DFT results

[r2SCAN meta-GGA] hcp Sc: density ρ = 2.997 g/cm3, ⟨d_NN⟩ = 3.228 angstrom, cell parameter a = 3.330 angstrom, lattice parameter c = 5.186 angstrom, mean Sc-site bond distance (CN = 4) = 3.228 angstrom [measured: density = 2.99 g/cm³ (hexagonal, 298 K), a = 3.31, c = 5.28 Å (hexagonal)]
[DFT (PBEsol)] F6SrW in Fm-3m, starting from the I4/m structure: density ρ = 3.871 g/cm3, ⟨d_NN⟩ = 2.019 angstrom, cell parameter a = 8.713 angstrom, minimum distance from W to any other atom = 1.966 angstrom
[DFT (PBEsol)] Bi4In7PSb2 in R3m: density ρ = 6.474 g/cm3, ⟨d_NN⟩ = 2.800 angstrom, cell parameter a = 4.625 angstrom, lattice parameter c = 79.52 angstrom, mean Bi-site bond distance (CN = 4) = 2.878 angstrom
[HSE06 hybrid DFT] CdO2Se2Sr2Zn in P3m1: density ρ = 5.124 g/cm3, ⟨d_NN⟩ = 2.261 angstrom, cell parameter a = 4.067 angstrom, lattice parameter c = 12.28 angstrom, mean Se-site bond distance (CN = 3) = 2.584 angstrom
[r2SCAN meta-GGA] AsCu2In4PSe4 in C222: density ρ = 5.484 g/cm3, ⟨d_NN⟩ = 2.498 angstrom, cell parameter a = 5.908 angstrom, cell length b = 17.48 angstrom, lattice parameter c = 5.910 angstrom, mean In-site bond distance (CN = 4) = 2.608 angstrom
[r2SCAN meta-GGA] Ga2Hg2S3Te in Pm: density ρ = 6.147 g/cm3, ⟨d_NN⟩ = 2.459 angstrom, cell parameter a = 5.459 angstrom, cell length b = 3.567 angstrom, lattice parameter c = 10.87 angstrom, cell angle beta (conventional cell) = 102.5 deg
[r2SCAN meta-GGA] IrRu7 in Fm-3m: density ρ = 13.65 g/cm3, ⟨d_NN⟩ = 2.685 angstrom, cell parameter a = 7.593 angstrom, mean Ru-site bond distance (CN = 12) = 2.685 angstrom
[DFT (PBEsol)] C2CrN2Nb3 in P3m1, alternating spin-up and spin-down (0001) planes: density ρ = 7.823 g/cm3, ⟨d_NN⟩ = 2.133 angstrom
[DFT (PBEsol)] CoMn6Ni4Pt in Amm2: density ρ = 9.272 g/cm3, ⟨d_NN⟩ = 2.490 angstrom, cell parameter a = 2.914 angstrom, cell length b = 5.739 angstrom, lattice parameter c = 17.53 angstrom, mean Mn-site bond distance (CN = 12) = 2.627 angstrom
[r2SCAN meta-GGA] Hf4CN2 in P1, P1 order with 25% unlike pairs: density ρ = 13.20 g/cm3, ⟨d_NN⟩ = 2.231 angstrom, cell parameter a = 6.194 angstrom, cell length b = 6.226 angstrom, lattice parameter c = 6.409 angstrom
[r2SCAN meta-GGA] CrTl in Fd-3m: density ρ = 9.810 g/cm3, ⟨d_NN⟩ = 3.043 angstrom, cell parameter a = 7.028 angstrom, mean Tl-site bond distance (CN = 8) = 3.043 angstrom
[r2SCAN meta-GGA] Ag2Pd3Sn in C2/m: density ρ = 10.96 g/cm3, ⟨d_NN⟩ = 2.762 angstrom, cell parameter a = 8.495 angstrom, cell length b = 4.226 angstrom, lattice parameter c = 5.627 angstrom, cell angle beta (conventional cell) = 101.3 deg
[r2SCAN meta-GGA] Cr2TiV5 in I4/mmm: density ρ = 6.449 g/cm3, ⟨d_NN⟩ = 2.571 angstrom, cell parameter a = 5.934 angstrom, lattice parameter c = 5.945 angstrom, mean Cr-site bond distance (CN = 8) = 2.571 angstrom
[r2SCAN+rVV10] Mo2S8TiW in Imm2: density ρ = 5.149 g/cm3, ⟨d_NN⟩ = 2.404 angstrom, cell parameter a = 3.200 angstrom, cell length b = 24.53 angstrom, lattice parameter c = 5.589 angstrom, mean S-site bond distance (CN = 3) = 2.412 angstrom
[r2SCAN meta-GGA] Co2NbRu4Ti in Pmm2: density ρ = 10.28 g/cm3, ⟨d_NN⟩ = 2.626 angstrom, cell parameter a = 3.758 angstrom, cell length b = 3.782 angstrom, lattice parameter c = 7.536 angstrom, mean Ti-site bond distance (CN = 12) = 2.680 angstrom
[r2SCAN meta-GGA] In2PdRh in P4/mmm, P4/mmm configuration 2 prior to optimization: density ρ = 10.75 g/cm3, ⟨d_NN⟩ = 2.794 angstrom, cell parameter a = 3.163 angstrom, lattice parameter c = 6.779 angstrom, minimum distance from Rh to any other atom = 2.782 angstrom